Crystal  Space group  System  Theory  Remark  Result  expt.
P6₃mc phase of ZnO with 1.39% of its zinc atoms replaced by calcium (5.9×10²⁰ cm⁻³)  -  periodic charge-neutral doping, pristine r2SCAN lattice constants, SOC not included  TASK on r2SCAN geometries  not checked against measurements  ΔE_VBM (doped minus undoped, host cores aligned) -0.001 eV; Bloch spectral weight of the VB edge 98 %; proportion of the VBM wavefunction residing on Ca 0.1 %; ΔE_CBM (doped minus undoped, host cores aligned) 0.048 eV; remaining spectral weight at the bottom of the conduction band 98 %; calcium character of the conduction band edge 0.2 %  -
V_O+2H defect near the interface of Al₂O₃ on GaAs(001) with an Ga-terminated surface  -  0.1 Å into the amorphous Al2O3 from interface 1, the upper cation-terminated (001) face of GaAs against Al2O3  r2SCAN  one site in one model; not checked against measurements  E_b relative to 2 free H atoms (positive if bound), at fixed charge q = -1 4.81 eV  -
the aqueous oxidation of the Ge-Si bond of GeH2F-SiH3 (a cluster model of SiGe) by H2O2  -  3 further explicit waters, etchant at 1 mol/L, multistep oxidation  r2SCAN-D4/SMD//B3LYP-D4  this method missed its lab check; another saddle is lower in this method; ωB97M-V's barriers for Ge and SiGe are far above those from measured etch rates  maximum Gibbs energy rise from the reactants or any minimum to a later transition state at 25 °C 76.5 kJ mol⁻¹; log10 k (Eyring, per bond, k in s⁻¹, 25 °C, 1 M etchant) -0.6  -
hydroxyl-terminated wurtzite ZnO(0001) with bridging OH at a surface density of 5.6 nm⁻²  -  O atom (in HO2; bonded to H and O, and to Zn of the surface; accepting an H bond from O, donating an H bond to O) of reacted H2O2 (split into HO2 (on Zn) and H (on O)), surface coverage 0.92 nm⁻²  PBEsol ΔSCF on r2SCAN+rVV10 geometries  the slab has an unscreened polarization field; the slab's own field lowers the top's lines by roughly 0.2 eV against the substrate's; other products may be lower  E_B(O 1s) (adsorbate-free surface E_vac = 0, calibrated to one experimental line) 535.72 eV; O 1s CLS relative to the substrate component 2.19 eV  -
wurtzite AlN  P6₃mc  Ge-B pair (Ge_Al–B_Al), charge 0, spin 1/2, about C1 symmetry, nucleus: Al with 4 N at 1.88 to 1.89 Å, 3.18 Å from the atom with the most spin  HSE06  this charge is never the stable one; the isotropic part lacks core polarization  isotropic hyperfine parameter a for ²⁷Al 16.4 MHz; axial part b of the aluminum-27 hyperfine interaction (A∥ = A_iso + 2b) 1.37 MHz  -
clean (110) facet of rutile-structured TiO₂  -  reaction Ti(tfac)4* + 4 H* (on O) → Ti vacancy holding 4 H + Ti(tfac)4(g) (tfac = trifluoroacetylacetonate) at a top Ti atom (originally bonded to 5 O), simulation cell with a 1.15 nm² cross-section parallel to the surface  ωB97M-V//r2SCAN+rVV10  not checked against measurements; crowded by its periodic images; sensitive to the slab's thickness  E_des of the etch product 3.29 eV  -
Ru(CH₂CHCH₂)₂ + CH₃CH₂I → Ru(CH₂CHCH₂)₂(C₂H₅)I (gas phase, oxidative addition)  -  -  r2SCAN-D4//ωB97X-D3(BJ)  the same calculation in ωB97M-V missed its lab check on activation energies; part of the path wasn't followed, so the barrier may be higher; backside and radical paths weren't searched  enthalpy of activation at 298 K (singlet pathway, from separated reactants) -51.6 kJ mol⁻¹  -
Sn-O cleavage by aqueous acetic acid in a Sn(OH)₃-OSn(OH)₃ cluster representing SnO₂  -  plus 3 explicit H2O, etchant conc. 1 M, route beginning with attachment of the incoming group to the metal  ωB97M-V/C-PCM//B3LYP-D4  this method missed its lab check; the metal has fewer neighbors than in many solids, so may react far more easily than its film; the metal may hold too few waters; ωB97M-V's barriers on metals are below measured ones; forms with a further bridge, which can be much lower, were left out  Gibbs free energy barrier at 25 °C (largest rise from the reactants or any preceding minimum, including off-path minima) 56.1 kJ mol⁻¹; log10 k (Eyring, per bond, k in s⁻¹, 25 °C, 1 M etchant) 3.0  -
diffusion of the interstitial C along the (114)[1-10] symmetric tilt grain boundary in C11b WSi2  -  -  r2SCAN  not checked against measurements  E_m along [11̄0] 1.72 eV; E_m along [221̄] 1.72 eV; lowest-direction migration energy relative to bulk 0.84 eV; migration barrier in the easiest direction minus the bulk's, plus the segregation energy -2.10 eV  -
interstitial H in amorphous InGaZnO4 of low density (5.53 g/cm³)  -  168-atom sample no. 8  DD-PBE0 + transition-state theory with r2SCAN prefactors  a learned potential made the glass; the activation energy is too high, to judge by measurements  log D (base 10, D in cm²/s) for the +1 charge state at 100 °C -19.4; log D (base 10, D in cm²/s) for the +1 charge state at 200 °C -15.6; log D (base 10, D in cm²/s) for the +1 charge state at 300 °C -13.0; log D (base 10, D in cm²/s) for the +1 charge state at 400 °C -11.3  -
SnO₂ (amorphous)  -  reaction Sn-O + CH3OH → Sn-OCH3 + H-O of one molecule with one Sn-O bond, single site chosen for a low-energy product: bond length 2.09 Å, Sn under attack bound to 6 O, departing O bound to 3 Sn with angles of 106° and 124° to that bond  r2SCAN on r2SCAN+rVV10 geometries  barely checked against measurements; a learned potential made the glass; probably about 0.2 eV too low, to judge by coupled cluster on molecules; the search is unsure in glasses with a metal; a higher saddle may lie on the way  transition state energy E_TS (referenced to the free gas and pristine glass) 2.16 eV  -
H interstitial in amorphous In-W-O (In:W = 14:1)  -  18 sampled electron trap sites, E_F at the CBM  DD-PBE0  a learned potential made the glass; not checked against measurements; single trapped electrons weren't searched, and may be lower in hybrids  fraction of sites with thermodynamically stable charge state +1 100 %  -
nitrogen-doped ZnTe (F-43m) with a dopant concentration of 5.6×10²⁰ atoms/cm³ (3.12% of the tellurium replaced)  -  periodic dopant array, charge state q = 0, cell fixed to the undoped r2SCAN+rVV10 lattice, no SOC  TASK on r2SCAN geometries  not checked against measurements  number of free holes per dopant atom 1  -
N-covered Rh(111) at a coverage of 1.3 N atoms/nm², starting from the clean surface  -  simulation cell with a 0.75 nm² cross-section parallel to the surface  r2SCAN+rVV10  from a provisional projection; its electronic state is in doubt; r2SCAN+rVV10's magnetism here may be an artefact  ⟨ICOHP⟩ of intact Rh–Rh back bonds, before modification, surface Rh sites taking up 1 added N -1.27 eV; mean ICOHP per intact Rh–Rh back bond in the modified surface, surface Rh carrying 1 added N -1.06 eV  -
diamond (C)  -  Tc at a substitutional site (Tc_C), charge +1, spin 1, about Td symmetry, nucleus: C with 4 C at 1.53 to 1.55 Å, 4.39 Å from the atom with the most spin, mean of 12 alike  PBEsol on HSE06 geometries  -  isotropic ¹³C hyperfine coupling constant 0.33 MHz; dipolar ¹³C hyperfine coupling constant T (A∥ = a_iso + 2T) 0.22 MHz; Voronoi spin population of the atom 0.000 electrons  -
SiH(OH)₂-GeH₃ + ClO⁻ reaction in aqueous solution (Si–Ge bond oxidation, SiGe cluster model)  -  with 3 extra explicit solvent waters and 1 molar etchant, an alternative (concerted oxidation) to the lowest-lying pathway found  ωB97M-V/SMD//B3LYP-D4  this method missed its lab check; only the oxidant's O transfer was searched, and its Cl transfer may be much faster; ωB97M-V's barriers for Ge and SiGe are far above those from measured etch rates  maximum Gibbs energy rise from the reactants or any minimum to a later transition state at 25 °C 35.6 kJ mol⁻¹  -
Zn_n cluster (n = 3) on silylated α-cristobalite SiO₂(101) (OSiMe3 coverage 2.4 nm⁻², OH coverage 2.4 nm⁻²)  -  most stable configuration found, no reaction with the surface  rev-vdW-DF2  the same calculation in r2SCAN+rVV10 missed its lab check; an atom lies within the surface  energy per atom relative to the bulk metal 0.91 eV; binding energy per atom relative to free atoms (positive = bound) 0.19 eV  -
Au(110)  Fm3̄m  16.0 Å slab model cut between planes separated by 1.46 Å, atomic positions optimized in a (1×1) cell  r2SCAN  -  vacuum work function 4.93 eV  work function = 5.2 eV (fcc, single crystal, (110) face)
SiFI₃* → SiFI₂* + I* on Si-terminated HfSi(210) (b < c < a)  -  -  rev-vdW-DF2  not checked against measurements; an adsorbate has partly split  reaction energy E_rxn, non-interacting separate adsorbates -0.80 eV  -
gas-phase dissociative electron attachment e⁻ + S(NMe2)2 → S(NMe2)⁻ + NMe2  -  -  ωB97M-V//ωB97X-D3(BJ)  not checked against measurements  reaction threshold energy from thermochemistry at 0 K 0.91 eV  -
BN  F-43m  N on B's site, charge -1, spin 1/2, about Cs symmetry, nucleus: B with 4 N at 1.54 to 1.56 Å, 4.23 Å from the atom with the most spin, mean of 2 alike  HSE06  in a test radical the isotropic part was over 25% off the all-electron value  a_iso(¹¹B) 3.17 MHz; dipolar hyperfine coupling T of ¹¹B (A∥ = a_iso + 2T) 0.96 MHz  -
product adduct Nb(N(CH₃)₂)4Cl···HN(CH₃)₂ of the gas-phase protolysis of Nb(N(CH₃)₂)5 by HCl  -  singlet spin state  PW6B95-D3(BJ)//ωB97X-D3(BJ)  not checked against measurements  ΔH_298 with respect to the isolated reactants -149.6 kJ mol⁻¹  -
H abstraction step Ir(N,N′-dimethylacetamidinate)(CO)₂* → Ir(CH₃NC(CH₃)NCH₂)(CO)₂* + H* on iridium(111) at a NH precoverage of 5.6 nm⁻²  -  1.61 nm² cell, Me-amd: N,N'-dimethylacetamidinate  optB88-vdW//rev-vdW-DF2  the same calculation in rev-vdW-DF2 missed its lab check on clean surfaces' barriers; the layer has a lower arrangement that the search missed; the layer rearranges into a higher form than its reference, and a lower one may exist; the search may have missed a lower arrangement of the layer  transition-state energy relative to the adsorbed reactant 0.91 eV; transition-state energy relative to the gas-phase reactant -1.54 eV; ΔΔE_TS (covered − clean, each vs. gas phase) 1.30 eV  -
MoC  P6̄m2  vacancy-mediated Ge diffusion, occupying the Mo lattice site, associated with a missing Mo atom  PBEsol on r2SCAN geometries  not checked against measurements; a lower resting form in this method isn't counted; activation energies built on it missed their lab check  migration energy in the (001) plane 2.88 eV; upper bound on the 3D migration barrier 3.41 eV; highest saddle-point energy for solute jumps, relative to the most stable solute–vacancy pair 0.30 eV  -